Relaxed structures from a DFT study of Lu on Hf's site next to Ta on Hf's site in HfO2 (P21/c)

They can include metastable forms and reference structures, such as a clean host or a free molecule. Learned potentials proposed many of the starting structures, and made any amorphous part.

A periodic cell (Hf46LuO96Ta, charge +1, net moment 1 μB), relaxed in HSE06:
144
Lattice="-4.2463 10.3485 -5.2284 4.2463 10.3485 5.2284 11.134 -5.1742 -5.2284" pbc="T T T"
Hf 7.774 7.555 -8.927
O 6.222 6.466 -7.99
O 6.632 3.847 -7.795
O 6.703 9.094 -7.715
O 8.527 1.703 -7.053
O 3.412 6.879 -7.045
O 8.634 6.977 -6.988
Hf 5.096 2.795 -6.76
Hf -0.007 7.984 -6.754
Hf 5.122 7.966 -6.743
Lu 7.341 5.323 -6.352
Hf 7.341 0.213 -6.315
Hf 2.214 5.39 -6.318
Hf 2.212 10.564 -6.325
Hf 7.321 10.574 -6.323
O 9.106 9.442 -6.076
O 9.058 -0.881 -6.015
O 3.927 4.301 -6.026
O 9.163 4.259 -5.962
O -1.197 9.474 -6.012
O 3.927 9.472 -6.023
O 10.856 6.554 -5.39
O 10.903 -3.846 -5.35
O 5.769 1.315 -5.349
O 10.91 1.327 -5.339
O 0.638 6.507 -5.349
O 5.768 6.555 -5.256
O 0.64 11.681 -5.337
O 5.77 11.691 -5.348
O 10.891 11.663 -5.334
O 6.205 3.813 -5.085
O 1.122 9.022 -5.117
O 6.246 9.059 -5.11
O 8.099 0.908 -4.44
O 2.948 6.053 -4.43
O -2.179 11.229 -4.405
O 2.952 11.241 -4.44
O 8.087 11.196 -4.441
O 8.183 6.104 -4.333
Hf 9.794 -0.212 -4.137
Hf 9.929 4.883 -4.129
Hf 4.666 4.964 -4.136
Hf -0.462 10.138 -4.139
Hf 9.807 10.135 -4.134
Hf 4.648 10.15 -4.146
Hf 9.802 15.3 -4.144
Hf 12.061 2.343 -3.694
Hf 6.884 2.374 -3.702
Hf 1.774 7.549 -3.709
Hf 6.801 7.625 -3.656
Hf 12.04 7.553 -3.689
Hf 1.772 12.722 -3.701
Hf 6.896 12.718 -3.705
Hf 12.018 12.72 -3.698
O 8.614 8.584 -3.468
O 8.615 -1.694 -3.396
O 3.478 3.472 -3.398
O 8.582 3.56 -3.393
O -1.647 8.644 -3.404
O 3.493 8.64 -3.405
O -1.594 13.79 -3.36
O 3.468 13.832 -3.399
O 8.577 13.821 -3.418
O 5.329 1.257 -2.734
O 10.456 1.259 -2.722
O 0.215 6.425 -2.739
O 5.302 6.43 -2.69
O 10.489 6.405 -2.735
O 5.319 11.601 -2.729
O 10.449 11.573 -2.728
O 0.164 11.654 -2.709
O 5.338 16.784 -2.731
O 5.809 -1.252 -2.505
O 0.676 3.913 -2.494
O 5.796 3.921 -2.48
O 10.954 3.887 -2.498
O 0.678 9.115 -2.511
O 5.799 9.091 -2.496
O 10.919 9.079 -2.512
O 5.797 14.262 -2.503
O 0.631 14.238 -2.448
O 2.518 1.702 -1.817
O 7.654 1.711 -1.828
O 12.792 1.685 -1.813
O 2.504 6.892 -1.801
O 7.631 6.876 -1.831
O 12.78 6.884 -1.814
O 7.638 12.046 -1.829
O 2.519 12.052 -1.829
O 2.525 17.237 -1.812
Hf -0.89 2.798 -1.52
Hf 4.225 2.801 -1.524
Hf 9.349 2.816 -1.517
Hf -0.883 7.962 -1.535
Hf 4.208 7.973 -1.507
Hf 9.357 7.954 -1.536
Ta -0.903 13.177 -1.524
Hf 4.235 13.153 -1.528
Hf 1.332 0.212 -1.085
Hf 1.334 5.379 -1.089
Hf 6.449 5.389 -1.071
Hf 11.598 5.389 -1.077
Hf 1.339 10.571 -1.103
Hf 6.456 10.569 -1.077
Hf 1.351 15.751 -1.076
O 3.043 4.282 -0.773
O 8.16 4.291 -0.778
O 13.304 4.286 -0.797
O 3.052 9.493 -0.804
O 8.173 9.454 -0.819
O 3.04 14.634 -0.791
O 4.876 6.506 -0.093
O 10.013 6.504 -0.124
O 4.884 11.681 -0.111
O 0.245 3.837 0.13
O 10.483 3.847 0.11
O 5.362 3.852 0.142
O 0.334 9.007 0.13
O 5.357 9.02 0.116
O 10.494 9.012 0.106
O 0.206 14.159 0.083
O 5.364 14.192 0.113
O 0.244 19.359 0.097
O 2.083 6.021 0.809
O 7.207 6.067 0.798
O 12.335 6.057 0.791
O 2.046 11.218 0.795
O 7.211 11.231 0.785
O 2.074 16.387 0.797
Hf 3.805 4.971 1.093
Hf 8.917 4.965 1.092
Hf 3.789 10.139 1.089
Hf 8.925 10.13 1.075
Hf 3.8 15.307 1.086
Hf 6.024 7.557 1.533
Hf 11.156 7.551 1.529
Hf 6.02 12.72 1.529
O 2.63 8.622 1.818
O 7.735 8.649 1.82
O 2.604 13.818 1.823
O 4.466 6.419 2.511
O 4.444 11.605 2.496
O 4.931 9.096 2.728
Hf 3.366 7.975 3.705

A periodic cell (Hf46LuO96Ta), relaxed in HSE06:
144
Lattice="-4.2463 10.3485 -5.2284 4.2463 10.3485 5.2284 11.134 -5.1742 -5.2284" pbc="T T T"
Hf 7.78 7.555 -8.936
O 6.222 6.474 -7.999
O 6.633 3.855 -7.789
O 6.704 9.096 -7.726
O 8.526 1.71 -7.046
O 3.402 6.879 -7.048
O 8.645 6.98 -7.04
Hf 5.102 2.799 -6.757
Hf -0.008 7.981 -6.755
Hf 5.124 7.963 -6.746
Hf 7.346 0.215 -6.315
Hf 2.213 5.388 -6.318
Lu 7.337 5.359 -6.31
Hf 2.218 10.557 -6.314
Hf 7.326 10.571 -6.327
O 9.103 9.433 -6.07
O 9.065 -0.88 -6.02
O 3.914 4.293 -6.025
O 9.146 4.272 -5.992
O -1.195 9.476 -6.019
O 3.934 9.464 -6.02
O 10.904 -3.843 -5.357
O 10.871 6.581 -5.406
O 5.774 11.675 -5.351
O 5.768 1.306 -5.349
O 10.904 1.337 -5.339
O 0.633 6.505 -5.349
O 5.702 6.548 -5.284
O 0.646 11.679 -5.337
O 10.895 11.68 -5.338
O 6.187 3.794 -5.086
O 1.118 9.016 -5.115
O 6.271 9.034 -5.119
O 8.1 11.22 -4.459
O 8.088 0.882 -4.432
O 2.938 6.041 -4.427
O 8.113 6.076 -4.351
O -2.173 11.231 -4.422
O 2.959 11.223 -4.427
Hf 9.796 -0.215 -4.137
Hf 9.779 4.947 -4.136
Hf 4.674 4.967 -4.139
Hf -0.462 10.136 -4.141
Hf 4.678 10.124 -4.142
Hf 9.807 10.137 -4.124
Hf 9.802 15.304 -4.139
Hf 6.886 2.365 -3.699
Hf 12.031 2.381 -3.701
Hf 1.775 7.544 -3.705
Hf 6.896 7.535 -3.697
Hf 12.03 7.552 -3.697
Hf 1.778 12.711 -3.703
Hf 6.9 12.716 -3.708
Hf 12.016 12.731 -3.694
O 8.614 -1.698 -3.404
O 3.479 3.472 -3.395
O 8.606 3.462 -3.4
O -1.642 8.641 -3.411
O 3.49 8.634 -3.412
O 8.615 8.659 -3.408
O -1.594 13.807 -3.376
O 3.472 13.824 -3.407
O 8.575 13.83 -3.412
O 5.323 1.255 -2.726
O 10.458 1.255 -2.723
O 0.212 6.426 -2.735
O 5.324 6.425 -2.699
O 10.476 6.432 -2.739
O 0.166 11.648 -2.718
O 5.322 11.605 -2.736
O 10.45 11.58 -2.726
O 5.33 16.782 -2.732
O 5.809 -1.255 -2.501
O 0.676 3.917 -2.496
O 5.801 3.916 -2.479
O 10.929 3.909 -2.493
O 0.678 9.113 -2.51
O 5.798 9.096 -2.499
O 10.945 9.088 -2.506
O 5.793 14.263 -2.502
O 0.629 14.238 -2.447
O 2.518 1.708 -1.816
O 7.643 1.703 -1.81
O 12.787 1.692 -1.823
O 2.514 6.889 -1.81
O 7.634 6.903 -1.789
O 12.782 6.877 -1.822
O 7.643 12.04 -1.834
O 2.514 12.053 -1.826
O 2.52 17.24 -1.809
Hf -0.89 2.8 -1.528
Hf 4.23 2.804 -1.523
Hf 9.351 2.805 -1.524
Hf -0.883 7.978 -1.524
Hf 4.232 7.978 -1.526
Hf 9.358 7.975 -1.53
Hf 4.231 13.148 -1.531
Ta -0.906 13.177 -1.532
Hf 1.332 0.214 -1.092
Hf 1.334 5.391 -1.088
Hf 6.459 5.395 -1.08
Hf 11.588 5.389 -1.089
Hf 1.326 10.565 -1.09
Hf 6.458 10.561 -1.089
Hf 1.344 15.752 -1.073
O 3.042 4.29 -0.779
O 8.17 4.298 -0.793
O 13.299 4.287 -0.794
O 3.05 9.485 -0.805
O 8.173 9.467 -0.793
O 3.04 14.638 -0.796
O 4.882 6.51 -0.102
O 10.014 6.499 -0.121
O 4.886 11.678 -0.12
O 0.248 3.844 0.123
O 10.483 3.84 0.114
O 5.36 3.85 0.141
O 0.295 9.036 0.13
O 5.36 9.019 0.115
O 10.494 9.009 0.11
O 0.208 14.179 0.09
O 5.357 14.189 0.113
O 0.244 19.369 0.098
O 2.08 6.048 0.801
O 7.201 6.053 0.808
O 12.335 6.058 0.789
O 2.056 11.227 0.79
O 7.207 11.232 0.791
O 2.071 16.389 0.801
Hf 3.799 4.981 1.084
Hf 8.919 4.962 1.088
Hf 3.788 10.138 1.08
Hf 8.923 10.133 1.081
Hf 3.796 15.308 1.087
Hf 11.155 7.546 1.527
Hf 6.025 7.554 1.53
Hf 6.024 12.722 1.527
O 2.617 8.637 1.819
O 7.734 8.645 1.821
O 2.605 13.816 1.817
O 4.463 6.421 2.507
O 4.448 11.605 2.49
O 4.927 9.094 2.724
Hf 3.356 7.979 3.702

A periodic cell (Hf46LuO96Ta, charge -1, net moment 1 μB), relaxed in HSE06:
144
Lattice="-4.2463 10.3485 -5.2284 4.2463 10.3485 5.2284 11.134 -5.1742 -5.2284" pbc="T T T"
Hf 7.787 7.548 -8.921
O 6.167 6.47 -8.008
O 6.639 3.859 -7.788
O 6.683 9.109 -7.732
O 8.544 6.962 -7.077
O 8.521 1.728 -7.031
O 3.393 6.887 -7.041
Hf 5.106 2.8 -6.76
Hf -0.013 7.976 -6.754
Hf 5.131 7.96 -6.751
Hf 7.34 0.213 -6.319
Hf 2.213 5.389 -6.314
Lu 7.346 5.365 -6.309
Hf 2.222 10.56 -6.312
Hf 7.342 10.568 -6.316
O 9.054 -0.883 -6.024
O 3.92 4.299 -6.03
O 9.205 4.315 -5.966
O -1.197 9.467 -6.021
O 3.934 9.467 -6.025
O 9.071 9.5 -6.034
O 10.899 -3.846 -5.363
O 5.767 1.305 -5.351
O 10.899 1.327 -5.341
O 0.636 6.506 -5.344
O 5.716 6.541 -5.285
O 10.89 6.499 -5.34
O 0.647 11.678 -5.344
O 5.766 11.68 -5.345
O 10.899 11.689 -5.339
O 6.19 3.786 -5.09
O 1.12 9.016 -5.116
O 6.265 9.028 -5.117
O 8.089 0.887 -4.434
O 2.941 6.036 -4.424
O -2.166 11.226 -4.436
O 2.961 11.22 -4.429
O 8.089 11.239 -4.435
O 8.147 6.07 -4.333
Ta 9.815 4.935 -4.16
Hf 9.799 -0.217 -4.137
Hf 4.68 4.964 -4.142
Hf -0.455 10.132 -4.139
Hf 4.683 10.123 -4.145
Hf 9.799 10.13 -4.14
Hf 9.797 15.31 -4.14
Hf 6.899 2.372 -3.701
Hf 12.029 2.378 -3.705
Hf 1.777 7.542 -3.703
Hf 6.914 7.521 -3.701
Hf 12.007 7.52 -3.705
Hf 1.775 12.718 -3.7
Hf 6.894 12.72 -3.704
Hf 12.016 12.732 -3.695
O 8.602 -1.693 -3.406
O 3.485 3.465 -3.407
O 8.618 3.488 -3.401
O 3.494 8.629 -3.419
O -1.646 8.651 -3.394
O 8.608 8.666 -3.397
O -1.623 13.833 -3.437
O 3.492 13.808 -3.416
O 8.575 13.834 -3.409
O 5.332 1.259 -2.731
O 10.453 1.266 -2.731
O 0.209 6.42 -2.731
O 5.323 6.421 -2.703
O 10.423 6.425 -2.721
O 0.207 11.603 -2.731
O 5.324 11.604 -2.732
O 10.456 11.584 -2.727
O 5.326 16.781 -2.728
O 5.802 -1.252 -2.498
O 0.675 3.912 -2.498
O 5.804 3.917 -2.488
O 10.913 3.93 -2.519
O 0.687 9.087 -2.511
O 5.801 9.095 -2.501
O 10.938 9.079 -2.496
O 0.692 14.275 -2.503
O 5.797 14.269 -2.5
O 2.522 1.709 -1.818
O 7.646 1.714 -1.812
O 12.768 1.724 -1.816
O 2.515 6.89 -1.813
O 7.622 6.912 -1.78
O 12.769 6.87 -1.828
O 2.519 12.06 -1.82
O 7.639 12.052 -1.823
O 2.516 17.234 -1.81
Hf -0.898 2.799 -1.532
Hf 4.236 2.805 -1.528
Hf 9.357 2.807 -1.527
Hf -0.866 7.966 -1.521
Hf 4.239 7.975 -1.53
Hf 9.356 7.975 -1.528
Hf 4.231 13.147 -1.53
Hf -0.901 13.154 -1.538
Hf 1.332 0.217 -1.09
Hf 1.338 5.384 -1.085
Hf 6.458 5.392 -1.083
Hf 11.577 5.391 -1.093
Hf 1.329 10.558 -1.081
Hf 6.461 10.559 -1.091
Hf 1.33 15.738 -1.079
O 3.056 4.306 -0.805
O 8.172 4.302 -0.792
O 13.293 4.295 -0.799
O 3.067 9.482 -0.81
O 8.175 9.474 -0.79
O 3.049 14.646 -0.8
O 4.889 6.512 -0.105
O 10.007 6.503 -0.111
O 4.897 11.68 -0.12
O 0.236 3.848 0.111
O 5.365 3.843 0.116
O 10.487 3.843 0.105
O 0.327 9.013 0.107
O 5.372 9.017 0.115
O 10.493 9.012 0.115
O 0.239 14.189 0.121
O 5.36 14.189 0.115
O 0.241 19.373 0.098
O 7.197 6.044 0.814
O 2.082 6.059 0.794
O 12.322 6.059 0.787
O 2.097 11.238 0.783
O 7.207 11.227 0.798
O 2.078 16.398 0.806
Hf 3.802 4.967 1.087
Hf 8.918 4.962 1.088
Hf 3.797 10.135 1.078
Hf 8.923 10.134 1.084
Hf 3.784 15.299 1.088
Hf 6.02 7.549 1.532
Hf 11.151 7.548 1.531
Hf 6.025 12.722 1.526
O 2.617 8.644 1.818
O 7.736 8.637 1.819
O 2.6 13.806 1.814
O 4.446 6.435 2.507
O 4.453 11.604 2.491
O 4.931 9.094 2.724
Hf 3.353 7.983 3.701

A periodic cell (Hf46LuO96Ta, charge +1, net moment 1 μB), relaxed in DD-r2SCAN (22% exact exchange):
144
Lattice="-4.2408 10.328 -5.2028 4.2408 10.328 5.2028 11.0645 -5.164 -5.2028" pbc="T T T"
Hf 7.708 7.544 -8.884
O 6.16 6.452 -7.947
O 6.584 3.843 -7.762
O 6.653 9.079 -7.683
O 8.45 1.72 -7.002
O 3.36 6.886 -6.993
O 8.555 6.983 -6.936
Hf 5.056 2.788 -6.727
Hf 5.079 7.947 -6.71
Hf -0.025 7.965 -6.721
Hf 7.284 0.209 -6.286
Lu 7.287 5.312 -6.328
Hf 2.184 5.376 -6.288
Hf 2.18 10.54 -6.294
Hf 7.267 10.549 -6.292
O 9.056 9.443 -6.064
O 9.01 -0.859 -6.006
O 3.908 4.315 -6.016
O 9.117 4.273 -5.953
O -1.193 9.477 -6.002
O 3.903 9.473 -6.012
O 10.78 6.542 -5.357
O 10.828 -3.837 -5.319
O 5.72 1.317 -5.317
O 10.834 1.325 -5.309
O 0.613 6.496 -5.317
O 10.815 11.641 -5.303
O 0.614 11.66 -5.306
O 5.719 11.669 -5.316
O 5.724 6.543 -5.228
O 6.171 3.807 -5.064
O 1.108 9.001 -5.098
O 6.204 9.038 -5.089
O 8.033 0.888 -4.401
O 2.908 6.021 -4.39
O -2.197 11.185 -4.364
O 2.907 11.196 -4.398
O 8.019 11.152 -4.4
O 8.115 6.067 -4.293
Hf 9.735 -0.208 -4.118
Hf 9.879 4.871 -4.11
Hf 4.635 4.958 -4.117
Hf -0.471 10.121 -4.119
Hf 4.614 10.135 -4.125
Hf 9.746 10.115 -4.114
Hf 9.744 15.273 -4.124
Hf 11.991 2.338 -3.676
Hf 6.84 2.373 -3.683
Hf 1.753 7.537 -3.691
Hf 11.967 7.541 -3.672
Hf 1.751 12.701 -3.683
Hf 6.849 12.696 -3.687
Hf 11.947 12.696 -3.682
Hf 6.753 7.617 -3.638
O 8.578 8.537 -3.475
O 8.577 -1.71 -3.398
O 3.466 3.445 -3.401
O 8.545 3.535 -3.391
O -1.633 8.603 -3.409
O 3.48 8.601 -3.406
O -1.584 13.742 -3.361
O 3.458 13.781 -3.402
O 8.541 13.771 -3.421
O 5.289 1.254 -2.715
O 10.39 1.254 -2.704
O 0.2 6.409 -2.721
O 5.263 6.416 -2.674
O 10.42 6.388 -2.718
O 10.382 11.548 -2.71
O 0.147 11.629 -2.689
O 5.278 11.577 -2.71
O 5.297 16.75 -2.712
O 5.779 -1.247 -2.499
O 0.671 3.907 -2.488
O 5.768 3.917 -2.473
O 10.904 3.879 -2.491
O 0.674 9.099 -2.505
O 5.767 9.079 -2.488
O 10.863 9.062 -2.506
O 5.769 14.237 -2.496
O 0.628 14.211 -2.443
O 2.485 1.72 -1.79
O 7.597 1.727 -1.799
O 12.711 1.701 -1.785
O 2.471 6.899 -1.772
O 7.569 6.889 -1.796
O 12.695 6.892 -1.787
O 7.58 12.046 -1.801
O 2.485 12.051 -1.799
O 2.49 17.226 -1.783
Hf -0.89 2.789 -1.514
Hf 4.203 2.793 -1.517
Hf 9.301 2.807 -1.51
Hf -0.882 7.943 -1.528
Hf 9.306 7.934 -1.529
Hf 4.184 7.955 -1.498
Ta -0.903 13.146 -1.516
Hf 4.212 13.123 -1.52
Hf 1.321 0.209 -1.081
Hf 1.322 5.364 -1.085
Hf 6.414 5.377 -1.065
Hf 11.536 5.374 -1.072
Hf 1.329 10.547 -1.099
Hf 6.421 10.547 -1.072
Hf 1.338 15.715 -1.072
O 3.04 4.294 -0.788
O 8.133 4.305 -0.792
O 13.252 4.299 -0.813
O 3.05 9.496 -0.819
O 8.146 9.46 -0.836
O 3.039 14.627 -0.808
O 4.845 6.496 -0.088
O 9.956 6.493 -0.118
O 4.853 11.66 -0.105
O 0.25 3.827 0.122
O 5.342 3.841 0.136
O 10.439 3.838 0.104
O 0.34 8.982 0.122
O 5.337 9 0.11
O 10.449 8.992 0.1
O 0.21 14.128 0.076
O 5.345 14.162 0.107
O 0.25 19.318 0.091
O 2.059 5.984 0.824
O 7.157 6.031 0.817
O 12.263 6.025 0.805
O 2.021 11.172 0.811
O 7.164 11.188 0.8
O 2.049 16.33 0.812
Hf 3.79 4.962 1.089
Hf 8.878 4.958 1.087
Hf 3.775 10.122 1.084
Hf 8.886 10.114 1.07
Hf 3.786 15.28 1.08
Hf 5.997 7.546 1.525
Hf 11.103 7.539 1.52
Hf 5.994 12.699 1.522
O 2.639 8.581 1.789
O 7.717 8.611 1.791
O 2.611 13.767 1.792
O 4.444 6.403 2.504
O 4.422 11.579 2.489
O 4.92 9.08 2.709
Hf 3.363 7.955 3.688

A periodic cell (Hf46LuO96Ta), relaxed in DD-r2SCAN (22% exact exchange):
144
Lattice="-4.2408 10.328 -5.2028 4.2408 10.328 5.2028 11.0645 -5.164 -5.2028" pbc="T T T"
Hf 7.714 7.543 -8.891
O 6.161 6.46 -7.953
O 6.585 3.851 -7.753
O 6.654 9.081 -7.693
O 8.449 1.729 -6.992
O 3.35 6.887 -6.995
O 8.565 6.987 -6.984
Hf 5.061 2.791 -6.722
Hf 5.08 7.945 -6.712
Hf -0.026 7.962 -6.721
Hf 7.29 0.212 -6.284
Lu 7.281 5.347 -6.28
Hf 2.182 5.374 -6.286
Hf 2.187 10.534 -6.282
Hf 7.271 10.547 -6.296
O 9.055 9.435 -6.057
O 9.017 -0.857 -6.01
O 3.893 4.305 -6.014
O 9.102 4.292 -5.985
O -1.192 9.478 -6.007
O 3.911 9.467 -6.008
O 10.795 6.569 -5.371
O 10.829 -3.834 -5.325
O 5.718 1.306 -5.317
O 10.828 1.335 -5.307
O 0.608 6.494 -5.316
O 5.654 6.538 -5.255
O 0.62 11.658 -5.304
O 5.724 11.654 -5.318
O 10.819 11.658 -5.307
O 6.149 3.785 -5.066
O 1.104 8.996 -5.095
O 6.231 9.013 -5.098
O 8.021 0.859 -4.391
O 2.897 6.01 -4.386
O -2.19 11.188 -4.379
O 2.916 11.18 -4.386
O 8.035 11.179 -4.42
O 8.043 6.04 -4.31
Hf 9.738 -0.211 -4.117
Hf 9.722 4.941 -4.117
Hf 4.641 4.96 -4.118
Hf -0.47 10.12 -4.119
Hf 4.644 10.108 -4.12
Hf 9.749 10.121 -4.104
Hf 9.745 15.277 -4.118
Hf 6.84 2.365 -3.681
Hf 11.96 2.378 -3.682
Hf 1.754 7.532 -3.687
Hf 6.85 7.524 -3.679
Hf 11.959 7.54 -3.678
Hf 1.756 12.691 -3.684
Hf 6.853 12.694 -3.689
Hf 11.946 12.708 -3.676
O 8.576 -1.714 -3.406
O 3.467 3.445 -3.396
O 8.571 3.433 -3.404
O -1.627 8.601 -3.415
O 3.477 8.597 -3.412
O 8.577 8.621 -3.409
O -1.583 13.759 -3.376
O 3.461 13.774 -3.409
O 8.539 13.782 -3.413
O 5.283 1.251 -2.707
O 10.392 1.251 -2.704
O 0.197 6.411 -2.716
O 5.283 6.41 -2.681
O 10.409 6.418 -2.72
O 0.148 11.624 -2.697
O 5.281 11.58 -2.716
O 10.385 11.557 -2.707
O 5.289 16.747 -2.713
O 5.779 -1.25 -2.494
O 0.672 3.912 -2.489
O 5.772 3.911 -2.472
O 10.875 3.904 -2.486
O 0.675 9.097 -2.503
O 5.769 9.08 -2.491
O 10.89 9.073 -2.499
O 5.765 14.237 -2.494
O 0.626 14.212 -2.442
O 2.485 1.725 -1.787
O 7.585 1.721 -1.781
O 12.706 1.709 -1.796
O 2.482 6.896 -1.782
O 7.576 6.911 -1.761
O 12.699 6.885 -1.795
O 7.586 12.038 -1.806
O 2.481 12.051 -1.798
O 2.487 17.228 -1.781
Hf -0.889 2.791 -1.52
Hf 4.207 2.795 -1.514
Hf 9.303 2.797 -1.516
Hf -0.882 7.959 -1.516
Hf 4.209 7.959 -1.518
Hf 9.309 7.956 -1.522
Ta -0.904 13.147 -1.523
Hf 4.208 13.119 -1.522
Hf 1.321 0.21 -1.086
Hf 1.322 5.377 -1.082
Hf 6.423 5.381 -1.075
Hf 11.527 5.375 -1.083
Hf 1.315 10.54 -1.084
Hf 6.422 10.537 -1.083
Hf 1.332 15.717 -1.069
O 3.039 4.302 -0.792
O 8.143 4.312 -0.808
O 13.247 4.3 -0.808
O 3.047 9.486 -0.819
O 8.146 9.47 -0.807
O 3.038 14.631 -0.811
O 4.852 6.499 -0.096
O 9.959 6.489 -0.115
O 4.856 11.657 -0.113
O 0.253 3.833 0.117
O 5.341 3.841 0.135
O 10.439 3.831 0.109
O 0.3 9.013 0.124
O 5.34 8.999 0.11
O 10.449 8.99 0.104
O 0.213 14.148 0.084
O 5.338 14.159 0.108
O 0.25 19.328 0.093
O 2.056 6.014 0.817
O 7.153 6.019 0.824
O 12.263 6.026 0.804
O 2.034 11.184 0.805
O 7.16 11.189 0.807
O 2.047 16.333 0.817
Hf 3.784 4.974 1.081
Hf 8.881 4.956 1.083
Hf 3.775 10.121 1.076
Hf 8.884 10.117 1.077
Hf 3.782 15.281 1.082
Hf 5.998 7.542 1.522
Hf 11.103 7.535 1.519
Hf 5.997 12.7 1.52
O 2.625 8.599 1.792
O 7.716 8.606 1.794
O 2.613 13.767 1.79
O 4.442 6.407 2.5
O 4.427 11.58 2.484
O 4.917 9.079 2.706
Hf 3.353 7.96 3.685

A periodic cell (Hf46LuO96Ta, charge -1, net moment 1 μB), relaxed in DD-r2SCAN (22% exact exchange):
144
Lattice="-4.2408 10.328 -5.2028 4.2408 10.328 5.2028 11.0645 -5.164 -5.2028" pbc="T T T"
Hf 7.721 7.536 -8.877
O 6.107 6.454 -7.962
O 6.59 3.855 -7.752
O 6.633 9.093 -7.699
O 8.444 1.745 -6.978
O 3.34 6.895 -6.988
O 8.465 6.972 -7.021
Hf 5.064 2.792 -6.725
Hf 5.086 7.942 -6.717
Hf -0.031 7.957 -6.72
Hf 7.284 0.21 -6.288
Hf 2.181 5.376 -6.283
Lu 7.289 5.353 -6.279
Hf 2.19 10.536 -6.281
Hf 7.286 10.544 -6.285
O 9.006 -0.86 -6.013
O 3.897 4.311 -6.018
O 9.155 4.328 -5.956
O -1.194 9.47 -6.01
O 3.91 9.469 -6.012
O 9.025 9.504 -6.023
O 10.823 -3.836 -5.33
O 5.716 1.305 -5.318
O 10.823 1.326 -5.309
O 0.61 6.496 -5.311
O 5.665 6.531 -5.256
O 10.817 6.491 -5.31
O 0.62 11.657 -5.312
O 5.715 11.659 -5.313
O 10.823 11.669 -5.307
O 6.151 3.778 -5.068
O 1.105 8.996 -5.096
O 6.225 9.008 -5.097
O 8.022 0.865 -4.394
O 2.899 6.004 -4.383
O -2.185 11.182 -4.394
O 2.918 11.178 -4.389
O 8.021 11.196 -4.394
O 8.076 6.042 -4.296
Hf 9.741 -0.213 -4.116
Ta 9.754 4.929 -4.141
Hf 4.646 4.957 -4.121
Hf -0.463 10.116 -4.118
Hf 4.648 10.107 -4.124
Hf 9.74 10.114 -4.119
Hf 9.738 15.284 -4.119
Hf 6.851 2.371 -3.683
Hf 11.958 2.376 -3.686
Hf 1.755 7.531 -3.685
Hf 6.865 7.511 -3.683
Hf 11.936 7.511 -3.687
Hf 1.753 12.697 -3.682
Hf 6.847 12.699 -3.686
Hf 11.945 12.71 -3.677
O 8.562 -1.709 -3.407
O 3.472 3.438 -3.408
O 8.577 3.459 -3.399
O -1.633 8.613 -3.396
O 3.48 8.592 -3.419
O 8.569 8.63 -3.397
O -1.609 13.781 -3.44
O 3.479 13.76 -3.417
O 8.537 13.786 -3.411
O 5.29 1.254 -2.711
O 10.387 1.261 -2.712
O 0.193 6.406 -2.712
O 5.283 6.407 -2.685
O 10.359 6.41 -2.703
O 0.191 11.578 -2.712
O 5.282 11.579 -2.713
O 10.39 11.56 -2.708
O 5.284 16.746 -2.709
O 5.772 -1.248 -2.49
O 0.67 3.907 -2.491
O 5.774 3.912 -2.48
O 10.858 3.923 -2.51
O 0.682 9.073 -2.503
O 5.771 9.08 -2.493
O 10.883 9.064 -2.489
O 0.686 14.249 -2.495
O 5.767 14.243 -2.492
O 2.488 1.727 -1.788
O 7.588 1.73 -1.784
O 12.685 1.742 -1.788
O 2.482 6.897 -1.785
O 7.565 6.918 -1.753
O 12.687 6.878 -1.8
O 7.581 12.049 -1.794
O 2.486 12.057 -1.792
O 2.483 17.221 -1.782
Hf -0.897 2.79 -1.524
Hf 4.211 2.797 -1.519
Hf 9.307 2.798 -1.519
Hf -0.867 7.948 -1.513
Hf 4.214 7.957 -1.521
Hf 9.306 7.956 -1.52
Hf -0.9 13.125 -1.529
Hf 4.207 13.118 -1.521
Hf 1.32 0.214 -1.084
Hf 1.325 5.371 -1.079
Hf 6.421 5.379 -1.077
Hf 11.514 5.377 -1.088
Hf 1.317 10.535 -1.076
Hf 6.424 10.535 -1.085
Hf 1.318 15.704 -1.074
O 3.053 4.319 -0.82
O 8.143 4.314 -0.806
O 13.239 4.308 -0.813
O 3.062 9.484 -0.823
O 8.146 9.476 -0.804
O 3.045 14.638 -0.814
O 4.858 6.501 -0.099
O 9.951 6.493 -0.105
O 4.865 11.659 -0.113
O 0.241 3.838 0.106
O 5.345 3.834 0.111
O 10.441 3.834 0.101
O 0.329 8.989 0.101
O 5.351 8.997 0.11
O 10.447 8.992 0.11
O 0.244 14.161 0.116
O 5.34 14.159 0.109
O 0.246 19.332 0.094
O 2.059 6.025 0.81
O 7.149 6.011 0.828
O 12.249 6.026 0.802
O 2.074 11.196 0.799
O 7.158 11.183 0.814
O 2.055 16.345 0.82
Hf 3.787 4.96 1.083
Hf 8.878 4.955 1.084
Hf 3.782 10.119 1.074
Hf 8.883 10.118 1.08
Hf 3.771 15.273 1.083
Hf 5.993 7.537 1.525
Hf 11.098 7.536 1.523
Hf 5.997 12.7 1.519
O 2.624 8.606 1.791
O 7.717 8.599 1.791
O 2.606 13.76 1.788
O 4.425 6.421 2.5
O 4.431 11.58 2.485
O 4.92 9.079 2.707
Hf 3.349 7.965 3.685
